Computed values

In2O3 in the amorphous phase, In atom (bonded to 5 O at 2.09 to 2.16 Å), defect-free quenched configuration #7 | HSE06 on r2SCAN geometries (remark: such values missed their lab check, which had only other elements; a learned potential made the glass) | quadrupole coupling C_Q of ¹¹⁵In: 299 MHz
first transition state in the aqueous oxidation of the Si-H bond of SiH(GeH3)2-H (a cluster model of SiGe) by H2O2 with NH3, 3 further explicit waters, etchant at 1 mol/L, its parts already together, multistep oxidation; at this point: Si-O forms and H transfer | ωB97M-V/SMD//B3LYP-D4 | Si-H Wiberg bond order (bond to the leaving group): 0.94 | intrinsic atomic orbital charge on the central Si: 0.37 e | intrinsic atomic orbital charge on the leaving H: -0.14 e | Si-O Wiberg bond order (forming bond): 0.17
bare θ-TaN(0001), Ta termination, ordered monolayer of the carboxylic acid C7H6O2 (R-COOH → RCOO* + ½ H2, R = phenyl) | BEEF-vdW on rev-vdW-DF2 geometries (remark: not checked against measurements; the uncoated surface has a lower, rebuilt form; a small difference, which magnifies errors; at one density or more, a carboxylate has bent over, and binds through its carbon too; at one density or more, a packing with broken molecules is lower, so the layer may not last; at one density or more, a ring has leant over, and binds through its carbons) | reaction energy per added molecule (on going from 3.84 to 4.48 per nm², negative if favourable): -1.6 eV
diamond cubic Si in Fd-3m, #227, Te_Si-Al_Si associate, energetically preferred configuration in each charge state | DD-r2SCAN | relaxation volume (charge 0): 16.2 Å³ | slope of the formation energy with tensile biaxial strain in the (001) plane (charge 0): -127 meV/% | slope of the formation energy with tensile strain under uniaxial stress along [110] (charge 0, minimum over orientations): -80 meV/% | slope of the formation energy with tensile strain under uniaxial stress along [110] (charge 0, maximum over orientations): -39 meV/%
(110) face of rutile SnO2 without adsorbates, ligand transfer O* + COF2 → O-COF* + F*, which hands F to a top Sn atom (originally bonded to 5 O), 1.29 nm² surface cell | r2SCAN+rVV10 (remark: not checked against measurements; a barrierless path may exist; a higher saddle may lie on the way; sensitive to the slab's thickness; the saddle covers only a later part of the step) | activation barrier (from the adsorbed state): 0.79 eV | transition-state energy (relative to the separated reactants): -0.95 eV
(100) face of germanium in the 2×1 reconstruction, with each dimer passivated by one OH and one H and OH confined to one side of the row, etch step (*Ge)2(*GeH)Ge(OH) + HF(g) → (*Ge)2GeF(OH) + *GeH2 (HF breaking the Ge-Ge dimer bond), Ge site (starting bonds O 1.80, Ge 2.44, Ge 2.45, Ge 2.51 Å) whose 2.51 Å bond is broken, cell area 1.28 nm² | HSE06-D3(BJ)//r2SCAN+rVV10 (remark: r2SCAN+rVV10 missed its lab check on barriers) | activation barrier (from the adsorbed state): 1.83 eV | transition-state energy (relative to the separated reactants): 1.09 eV | reverse barrier: 1.52 eV
SiO2(101) (α-cristobalite, single SiOH: 4.9 nm⁻²), O atom (in C4H12NO3Si; bonded to O and Si; accepting an H bond from O) of the adsorbed product of the step O-SiH2(NEt2)* + O3 → O-SiH(NEt2)(OOOH)* (earlier: SiH2(NEt2)2 binds at O-H and loses NEt2 as HNEt2), coverage 0.61 × 10¹⁴ cm⁻² | r2SCAN+rVV10 (remark: the product may have lower forms) | bond length O-O: 1.48 Å | bond length O-Si: 1.69 Å | hydrogen-bond length from H to its acceptor (accepted from O): 1.81 Å | height above the adsorbate-free surface's top heavy atom: 1.3 Å
β-Si3N4(0001) with 6.0 NH2 and 6.0 NH per nm², etch step (*N)SiF3 + SF4(g) → *N(SF3) + SiF4(g) (SF4 breaking the last Si-N back bond; once the site has reacted with 2 HF; the site also has a dative bond), 1.50 nm² cell | HSE06-D3(BJ)//r2SCAN+rVV10 (remark: r2SCAN+rVV10 missed its lab check on barriers; a higher saddle may lie on the way; other bonds change too; the reference surface relaxed to a lower form; the saddle covers only a later part of the step; the saddle covers only part of the step) | reverse barrier (from an intermediate): 1.30 eV
zinc-blende BN, N_B center, spin magnetic moments of 0 and 1 μB in charge states 0 and -1, respectively | r2SCAN (remark: a lower electronic state was found; such values missed their lab check) | relaxation energy (charge 0, from the geometry of charge -1): 1.74 eV | Huang Rhys factor (charge 0, from the geometry of charge -1): 18 | effective phonon energy (charge 0, along the 0/-1 configuration coordinate): 91 meV | effective phonon energy (charge -1, along the 0/-1 configuration coordinate): 76 meV | emission width at 0 K (hole capture at charge -1): 0.55 eV
HfO2 in Pca21, #29, Zr_Hf-Ti_Hf associate, charge -1, spin 1/2, about C1 symmetry, nucleus: Ti with 7 O at 2.03 to 2.39 Å, part of the defect and with the most spin | HSE06 (remark: not checked against measurements; the electron may be partly the host's own) | quadrupole coupling eQVzz/h of ⁴⁷Ti: 59.0 MHz | field-gradient asymmetry η: 0.76
gas-phase reaction ZrH2Cl2 + H2 → ZrH3Cl + HCl | collision-limit rate theory on ωB97M-V//ωB97X-D3(BJ) (remark: this method missed its lab check on rates; no saddle was found, and the real rate may be far lower) | log10 of an upper bound on the reaction probability per collision (100 °C, high-pressure limit): -28.1 | log10 of an upper bound on the reaction probability per collision (200 °C, high-pressure limit): -22.1 | log10 of an upper bound on the reaction probability per collision (300 °C, high-pressure limit): -18.2 | log10 of an upper bound on the reaction probability per collision (400 °C, high-pressure limit): -15.4
gaseous AlH2(iBu), name: dihydrido(isobutyl)aluminium | binary-encounter-Bethe (BEB) theory on G0W0 levels//ωB97X-D3(BJ) (remark: not checked against measurements) | electron-impact ionization rate coefficient (Maxwellian electrons, kT = 2 eV): 3.5e-16 m³/s | electron-impact ionization rate coefficient (Maxwellian electrons, kT = 3 eV): 3.2e-15 m³/s | electron-impact ionization rate coefficient (Maxwellian electrons, kT = 5 eV): 2.2e-14 m³/s | electron-impact ionization rate coefficient (Maxwellian electrons, kT = 10 eV): 1.2e-13 m³/s
NbN in Fm-3m, #225, constant hydrostatic P = 4 GPa, tension ∥ [100], other σij relaxed, σ and ε referenced to the state under P alone | RPBE (remark: not checked against measurements; in r2SCAN the structure is unstable, or nearly so, even before it's strained; earlier instabilities weren't tested) | ideal tensile strength (first peak of the true stress): 28.2 GPa | engineering tensile strain at the peak stress: 12.5 %
amorphous Ni54Al36N10, melt-quenched, begun with parallel moments, atoms at rest | LDA + Kubo-Greenwood on PBEsol geometries (remark: the same calculation in PBEsol missed its lab check on glasses; a learned potential made the glass) | residual resistivity of one spin channel alone (spin parallel to the starting moments): 290 μΩ cm | residual resistivity of one spin channel alone (spin antiparallel to the starting moments): 290 μΩ cm
a-In-Ga-O (cation ratio In:Ga = 1:1), O atom (bonded to 3 In and 1 Ga; 2.78 Å from the defect) at an O vacancy holding two H (charge 0; as two H on metals; the missing O was bonded to 2 In and 1 Ga; nearest metals Ga at 1.7 Å, In at 2.2 Å, In at 2.2 Å, In at 3.6 Å and Ga at 3.7 Å) | LAK on r2SCAN geometries (remark: such values missed their lab check; a learned potential made the glass) | quadrupole coupling C_Q of ¹⁷O: -2.47 MHz
zircon-type ZrSiO4, As_i center, ground-state configuration along the migration path | r2SCAN (remark: a rival form or path lies close; not checked against measurements) | relaxation volume (charge +3, Fermi level at the valence band top): 17.6 Å³ | relaxation volume (charge +3, Fermi level at the conduction band bottom): 30.8 Å³
solid Ti(iPr-amd)2Cl2, P21/c molecular solid, 8 f.u. in each primitive cell, hypothetical packing borrowed from the analogous zirconium compound | r2SCAN-D4//rev-vdW-DF2 (remark: the same calculation in rev-vdW-DF2 missed its lab check on differences between like compounds; the crystal wasn't fully relaxed) | static sublimation energy (no vibrations): 118.4 kJ/mol | sublimation enthalpy at 298 K (estimated as the static energy minus 2RT): 113.4 kJ/mol | D4 dispersion part of the static sublimation energy: 78.1 kJ/mol
(0001) slab in vacuum with 7 cation layers cleaved from bulk wurtzite AlN (space group P6_3mc), 2×2 supercell, 3 OH⁻ added on the face P points toward and 3 H⁺ on the opposite face, 1 substitutional La_Al per 33 Å² in the outermost cation layer of the face P points toward | PBEsol on r2SCAN+rVV10 geometries (remark: the same calculation in r2SCAN+rVV10 missed its lab check; includes a lasting rearrangement of the host) | segregation energy from the film's middle (negative if favorable): -4.774 eV per La
a-In-Zn-O (cation ratio In:Zn = 2:1), O atom (bonded to 3 In and 1 Zn; 3.38 Å from the defect) at an O vacancy (charge +2; the missing O was bonded to 4 In and 1 Zn; nearest metals In at 2.3 Å, In at 2.3 Å, Zn at 2.4 Å, In at 2.4 Å and In at 2.5 Å) | r2SCAN (remark: not checked against measurements; a learned potential made the glass; without the cell's charged background, about 0.2 eV higher per unit of positive charge; with the core hole its sign may differ) | initial-state O 1s binding-energy shift (relative to its element's mean in the defect-free film): 0.17 eV | initial-state O 1s binding-energy shift (relative to the same atom without the defect): -0.17 eV
H interstitial in amorphous In-Ga-Mg-O (In:Ga:Mg = 1:1:1), N = 154 atoms, sample 2 | DD-PBE0 (remark: a learned potential made the glass; the activation energy is too high, to judge by measurements on In-Ga-Zn oxides) | long-range migration barrier from the deepest site (charge +1): 1.11 eV
C in Fd-3m, Ge on C's site next to S on C's site, charge -1, spin 1/2, about Cs symmetry, nucleus: C with 4 C at 1.51 to 1.59 Å, 4.17 Å from the atom with the most spin, mean of 2 alike | r2SCAN on HSE06 geometries | net spin on the atom (in its Voronoi cell): 0.012 electrons
reaction of Co(acac)2 with SiH2I2 in the gas phase to give Co(acac)I and SiH2IOC(CH3)(CHC(CH3)(O)), acac: acetylacetonate | ωB97M-V//ωB97X-D3(BJ) | Eckart tunneling factor at the highest transition state (100 °C): 1 | Eckart tunneling factor at the highest transition state (200 °C): 1 | Eckart tunneling factor at the highest transition state (300 °C): 1 | Eckart tunneling factor at the highest transition state (400 °C): 1
second transition state of F⁻-induced Si-Si bond cleavage in the Si cluster model Si(SiH3)F2-SiH3 in aqueous solution, 6 further explicit waters, etchant at 1 mol/L, associative path; at this point: Si-Si breaks | ωB97M-V/SMD//B3LYP-D4 | Si-Si Wiberg bond order (bond to the leaving group): 0.13 | intrinsic atomic orbital charge on the central Si: 1.59 e | intrinsic atomic orbital charge on the leaving Si: -0.24 e
Al7BN8 in Cm, Fe on Al's site, an ordered alloy, on the 4b site with 4 N neighbours at a mean 1.90 Å, in the growth that favours it most, with chemical potentials relative to the elements of 0 eV for Fe and -2.23 eV for Al | r2SCAN with HSE06 band edges (remark: the host itself is unstable; the chemical potentials are unsure; an unsure finite-size correction; not checked against measurements) | formation energy with Fermi level at valence band top (charge +3): -1.38 eV | formation energy with Fermi level at valence band top (charge -3): 14.66 eV
the reaction (EtCp)* + O* → cyclo[C(CH2CH2)CHCHCHCH]* + OH* on Ir(100) | rev-vdW-DF2 | C-H distance in the transition state (breaking bond): 1.37 Å | H-O distance in the transition state (forming bond): 1.34 Å | magnitude of the transition state's imaginary frequency (rigid slab): 1519 cm-1 | net Bader charge on the adsorbate in the transition state: -0.79 e | zero-point correction to the forward barrier: -0.16 eV
polar orthorhombic (Pca21) HfO2 with N on 3.12% of the anion sites and H on 3.12% of the anion sites, stress-free, Hf32O60N2H2 cell, single domain, axis 1 the long one and 3 along the polarization as counted from fluorite | HSE06 (remark: not checked against measurements) | elastic constant C44: 93 GPa | elastic constant C55: 89 GPa | elastic constant C66: 129 GPa
HfZrO4 in Pc, #7, H_i-Mg_Hf associate, spin magnetic moments of 1 and 0 μB in charge states -2 and -3, respectively | DD-r2SCAN (remark: one charge is never the lowest (negative U); the pair isn't bound at some charges) | transition level above valence band (-2/-3): 3.62 eV | transition level below conduction band (-2/-3): 2.71 eV
a-In-Ga-O (cation ratio In:Ga = 1:2), O atom (bonded to 3 Ga; 3.24 Å from the defect) at an O vacancy holding one H (charge -1; as H on metal; the missing O was bonded to 3 Ga; nearest metals Ga at 1.9 Å, Ga at 2.1 Å, Ga at 2.4 Å, Ga at 2.7 Å and Ga at 3.4 Å) | r2SCAN (remark: not checked against measurements; a learned potential made the glass; it may ionize in a larger cell; metals trap two of the electrons, and in HSE06 such forms are almost never as stable as charge +1; without the cell's charged background, about 0.2 eV higher per unit of positive charge; with the core hole its sign may differ) | initial-state O 1s binding-energy shift (relative to its element's mean in the defect-free film): 0.11 eV | initial-state O 1s binding-energy shift (relative to the same atom without the defect): 0.07 eV
wurtzite GaN in P63mc, Fe on Ga's site next to interstitial N, charge +2, spin 2, about C1 symmetry, nucleus: N with 1 Fe at 1.93 Å and 3 Ga at 1.96 Å, 1.93 Å from the atom with the most spin | r2SCAN on HSE06 geometries (remark: may be spin-contaminated; in a test radical the isotropic part was over 25% off the all-electron value) | isotropic ¹⁴N hyperfine coupling a: 6.78 MHz | axial ¹⁴N hyperfine coupling b (A∥ = a + 2b): 1.17 MHz
gaseous ZnMe(CH2SiMe3), name: methyl(trimethylsilylmethyl)zinc | G0W0@ωB97X-D3(BJ)//ωB97X-D3(BJ) (remark: not checked against measurements) | binding energy of occupied level 8 (counted from the highest, with levels of like energy grouped): 14.3 eV | binding energy of occupied level 9 (counted from the highest, with levels of like energy grouped): 15.3 eV | binding energy of occupied level 10 (counted from the highest, with levels of like energy grouped): 16.5 eV | binding energy of occupied level 11 (counted from the highest, with levels of like energy grouped): 16.6 eV | binding energy of occupied level 12 (counted from the highest, with levels of like energy grouped): 21.0 eV | binding energy of occupied level 13 (counted from the highest, with levels of like energy grouped): 21.6 eV
CaF2 in Fm-3m, Be migration by the vacancy mechanism, path: the lowest for long-range travel, on Ca's site, paired with a vacancy of Ca, charge -2 | HSE06 (remark: not checked against measurements) | lowest principal value of the saddle's elastic dipole less the ground state's orientation average (positive if it expands the crystal): -3.3 eV | middle principal value of the saddle's elastic dipole less the ground state's orientation average (positive if it expands the crystal): 4.9 eV | highest principal value of the saddle's elastic dipole less the ground state's orientation average (positive if it expands the crystal): 12.4 eV
amorphous Ga-Zn oxide (Ga:Zn = 1:2), O atom (bonded to 1 Ga and 2 Zn; 3.10 Å from the defect) at an O vacancy holding two H (charge +2; as one H on metal and a hydroxyl; the missing O was bonded to 1 Ga and 3 Zn; nearest metals Zn at 1.7 Å, Zn at 2.0 Å, Zn at 2.9 Å, Ga at 3.0 Å and Zn at 3.1 Å) | HSE06 on r2SCAN geometries (remark: such values missed their lab check; a learned potential made the glass; includes a lasting rearrangement of the glass) | quadrupole coupling C_Q of ¹⁷O: 4.04 MHz